Computed values

With GFN1-xTB (tight binding), we obtain for a two-dimensional (2D) nanosheet of niobium disulphide (remark: without LO-TO splitting) a highest-frequency Γ mode without LO–TO splitting of 357 1/cm.
Calculations on Ga2Al3AsSb4 (Cm) with PET-OMat-S (machine-learned potential) (remark: without LO-TO splitting) yield a highest-frequency Γ mode without LO–TO splitting of 329 1/cm.
With DFT-r2SCAN, we obtain for VMnCoPd intermetallic (Pmmm, No. 47) (remark: doubtful; without LO-TO splitting) a highest-frequency Γ mode without LO–TO splitting of 268 1/cm.
Calculations on MgAl2HfO6 (R3) with SevenNet-l3i5 (machine-learned potential) (remark: without LO-TO splitting) yield a highest-frequency Γ mode without LO–TO splitting of 680 1/cm.
With DFT-PBEsol, we obtain for Gd₄PtHg₂Ga intermetallic (Pmmm, No. 47) (-0.75% uniaxial strain along [010]) (remark: without LO-TO splitting) a highest-frequency Γ mode without LO–TO splitting of 148 1/cm.
With DFT (LDA), we obtain for HgZnSSe (R3m) (+3% biaxial strain in the (0001) plane) (remark: without LO-TO splitting) a highest-frequency Γ mode without LO–TO splitting of 271 1/cm.
Calculations on the manganese niobium boride Mn₂NbB₄ (Immm, No. 71) with PET-OMat-S (machine-learned potential) (remark: without LO-TO splitting) yield a highest-frequency Γ mode without LO–TO splitting of 786 1/cm.
With SevenNet-0 (machine-learned potential), we obtain for Zr₂Ga₃ intermetallic (Cmcm, No. 63) (remark: without LO-TO splitting) a highest-frequency Γ mode without LO–TO splitting of 297 1/cm.
With vdW-DF-cx, we obtain for CsCdIrCl6 (P312) (remark: without LO-TO splitting) a highest-frequency Γ mode without LO–TO splitting of 324 1/cm.
Calculations on BaBi₂ intermetallic (Cmcm, No. 63) with MACE-MPA-0 (machine-learned potential) (remark: without LO-TO splitting) yield a highest-frequency Γ mode without LO–TO splitting of 101 1/cm.
Calculations on silver orthotellurate (R3̄, No. 148) with SevenNet-0 (machine-learned potential) (remark: doubtful: it relaxed to a cell whose proportions differ from the given one's by over 8%; without LO-TO splitting) yield a highest-frequency Γ mode without LO–TO splitting of 525 1/cm.
Calculations on HfTiAsSb (P6₃mc, No. 186) with DFT-HSE06 (remark: without LO-TO splitting) yield a highest-frequency Γ mode without LO–TO splitting of 269 1/cm.
Calculations on NbAgSi2 (P4/nmm) with PET-OMat-S (machine-learned potential) (remark: without LO-TO splitting) yield a highest-frequency Γ mode without LO–TO splitting of 338 1/cm.
Calculations on Ti3Ru2Al (P4/mmm) with PET-OMat-S (machine-learned potential) (remark: without LO-TO splitting) yield a highest-frequency Γ mode without LO–TO splitting of 329 1/cm.
Calculations on Fe₅PdNi₆ intermetallic (Immm, No. 71) with EAM (force field) (remark: without LO-TO splitting) yield a highest-frequency Γ mode without LO–TO splitting of 289 1/cm.
Calculations on the niobium titanium germanide Nb₃Ti₄Ge₄ (Immm, No. 71) with SevenNet-l3i5 (machine-learned potential) (remark: without LO-TO splitting) yield a highest-frequency Γ mode without LO–TO splitting of 310 1/cm.
With PET-MAD-S 1.6 (machine-learned potential), we obtain for SrCaIrRh₃ intermetallic (R3m, No. 160) (remark: without LO-TO splitting) a highest-frequency Γ mode without LO–TO splitting of 221 1/cm.
With MACE-MPA-0 (machine-learned potential), we obtain for RhCd₃Cu₄ intermetallic (I4/mmm, No. 139) (remark: without LO-TO splitting) a highest-frequency Γ mode without LO–TO splitting of 189 1/cm.
Calculations on SrPdFeAl₅ intermetallic (Imm2, No. 44) with DFT-PBEsol (remark: without LO-TO splitting) yield a highest-frequency Γ mode without LO–TO splitting of 433 1/cm.
With r²SCAN+D3(BJ), we obtain for C₈H₁₀ (Pbca, No. 61) (-4.5% biaxial strain in the (100) plane) (remark: without LO-TO splitting) a highest-frequency Γ mode without LO–TO splitting of 3421 1/cm.
Calculations on CsNa2P (Fm-3m) with PET-OMat-S (machine-learned potential) (remark: without LO-TO splitting) yield a highest-frequency Γ mode without LO–TO splitting of 139 1/cm.
With PET-MAD-S 1.6 (machine-learned potential), we obtain for GeHf2C2Sn (I-4m2) (remark: doubtful: it relaxed to a cell whose proportions differ from the given one's by over 8%; without LO-TO splitting) a highest-frequency Γ mode without LO–TO splitting of 710 1/cm.
Calculations on Eu₂PtCuAl₄ intermetallic (Amm2, No. 38) with DFT-r2SCAN (remark: without LO-TO splitting) yield a highest-frequency Γ mode without LO–TO splitting of 341 1/cm.
Calculations on Mn₆NiBi₂ intermetallic (P6̄2m, No. 189) with PET-OMat-S (machine-learned potential) (remark: not the ground state; without LO-TO splitting) yield a highest-frequency Γ mode without LO–TO splitting of 253 1/cm.